Calculated properties

Q: What does r²SCAN give for a Zn atom (bonded to 4 O; 2.54 Å from the defect) at interstitial H (charge -1; as a hydroxyl; nearest metals Zn at 2.2 Å, Zn at 2.4 Å, Zn at 2.4 Å, Zn at 2.5 Å and Zn at 2.6 Å) in amorphous Ga-Zn oxide (Ga:Zn = 1:2) (remark: such values missed their lab check; a learned potential made the glass; metals trap two of the electrons, and in HSE06 such forms are almost never as stable as charge +1; includes a lasting rearrangement of the glass)?
A: The quadrupole coupling C_Q of ⁶⁷Zn is 36.1 MHz and the field-gradient asymmetry η is 0.24.

Task: estimate the r²SCAN result for a Zn atom (bonded to 5 O; 3.54 Å from the defect) at interstitial H (charge -1; as a hydroxyl; nearest metals Zn at 2.3 Å, Zn at 2.5 Å, Zn at 2.5 Å, Zn at 2.5 Å and In at 2.8 Å) in amorphous In-Zn oxide (In:Zn = 1:5) (remark: such values missed their lab check; a learned potential made the glass; it may ionize in a larger cell; metals trap two of the electrons, and in HSE06 such forms are almost never as stable as charge +1; includes a lasting rearrangement of the glass).
Answer: quadrupole coupling C_Q of ⁶⁷Zn 11.7 MHz and field-gradient asymmetry η 0.57

Q: What does HSE06 on r²SCAN geometries give for a Zn atom (bonded to 4 O; 3.71 Å from the defect) at an O vacancy (charge +2; the missing O was bonded to 1 In and 3 Zn; nearest metals Zn at 2.4 Å, In at 2.4 Å, Zn at 2.5 Å, Zn at 2.7 Å and Zn at 2.9 Å) in amorphous ternary oxide containing indium and zinc in a mole ratio of 1 to 3 (remark: such values missed their lab check; a learned potential made the glass)?
A: The quadrupole coupling C_Q of ⁶⁷Zn is 17.1 MHz.

Q: What does r²SCAN give for a Zn atom (with a share of the trapped electrons; neighbours O at 1.91 and 1.97 Å; nearest metal Ga at 2.41 Å; 2.61 Å from the defect) at interstitial H (charge -1; as a hydroxyl; nearest metals Zn at 2.4 Å, Ga at 2.5 Å, Ga at 2.6 Å, Zn at 2.6 Å and Ga at 2.9 Å) in amorphous Ga-Zn oxide (Ga:Zn = 1:1) (remark: such values missed their lab check; a learned potential made the glass; metals trap two of the electrons)?
A: The quadrupole coupling C_Q of ⁶⁷Zn is 44.4 MHz and the field-gradient asymmetry η is 0.39.

Q: What does HSE06 on r²SCAN geometries give for a Zn atom (bonded to 4 O; 3.04 Å from the defect) at interstitial H (charge -1; as a hydroxyl; nearest metals Ga at 2.4 Å, Zn at 2.4 Å, Zn at 2.8 Å, Zn at 3.0 Å and Zn at 3.1 Å) in amorphous ternary oxide containing gallium and zinc in a mole ratio of 1 to 5 (remark: such values missed their lab check; a learned potential made the glass; metals trap two of the electrons, and in HSE06 such forms are almost never as stable as charge +1; includes a lasting rearrangement of the glass)?
A: The quadrupole coupling C_Q of ⁶⁷Zn is 20.9 MHz.

Q: What does LAK on r²SCAN geometries give for a Zn atom (bonded to 4 O and 1 H; to 5 O without the defect; 1.78 Å from the defect) at an O vacancy holding two H (charge +2; as one H on metal and a hydroxyl; the missing O was bonded to 2 Ga and 2 Zn; nearest metals Ga at 1.7 Å, Ga at 2.3 Å, Zn at 2.4 Å, Zn at 2.5 Å and Ga at 3.5 Å) in amorphous Ga-Zn oxide (Ga:Zn = 2:1) (remark: such values missed their lab check; a learned potential made the glass)?
A: The quadrupole coupling C_Q of ⁶⁷Zn is 12.2 MHz.

Task: estimate the LAK on r²SCAN geometries result for a Zn atom (bonded to 4 O at 1.91 to 2.10 Å) in amorphous In-Ga-Zn oxide (In:Ga:Zn = 1:3:6) (defect-free, quenched sample 7) (remark: such values missed their lab check; a learned potential made the glass).
Answer: quadrupole coupling C_Q of ⁶⁷Zn 25.6 MHz

Q: What does LAK on r²SCAN geometries give for a Zn atom (bonded to 4 O; 3.00 Å from the defect) at an O vacancy with two H 4.1 and 4.2 Å away (charge 0; as two H on metals; the missing O was bonded to 4 In; the metals nearest to the vacant site are In at 2.3 Å, In at 2.6 Å, In at 2.6 Å, In at 2.8 Å and Zn at 3.0 Å) in amorphous ternary oxide containing indium and zinc in a mole ratio of 1 to 2 (remark: such values missed their lab check; a learned potential made the glass)?
A: The quadrupole coupling C_Q of ⁶⁷Zn is 17.5 MHz.

Q: What does LAK on r²SCAN geometries give for a Zn atom (bonded to 5 O at 1.95 to 2.17 Å) in amorphous InGaZnO4 (cooled at 3 K/ps) (defect-free, quenched sample 6) (remark: such values missed their lab check; a learned potential made the glass; the sign means little, as η is near 1)?
A: The quadrupole coupling C_Q of ⁶⁷Zn is -17.9 MHz.

Q: What does LAK on r²SCAN geometries give for a Zn atom (bonded to 4 O; 3.38 Å from the defect) at an O vacancy (charge +2; the missing O was bonded to 2 Ga and 1 Zn; nearest metals Zn at 2.1 Å, Ga at 2.4 Å, Ga at 2.6 Å, Ga at 2.9 Å and Ga at 3.2 Å) in amorphous ternary oxide containing gallium and zinc in a mole ratio of 5 to 1 (remark: such values missed their lab check; a learned potential made the glass)?
A: The quadrupole coupling C_Q of ⁶⁷Zn is 43.4 MHz.

Task: estimate the r²SCAN with semicore states result for a Zn atom (bonded to 4 O at 1.93 to 2.04 Å) in amorphous phase of In-Ga-Zn-O with 2:1:3 cation stoichiometry (melt-quench model no. 6, without defects) (remark: such values missed their lab check; a learned potential made the glass; the sign means little, as η is near 1).
Answer: quadrupole coupling C_Q of ⁶⁷Zn 26.7 MHz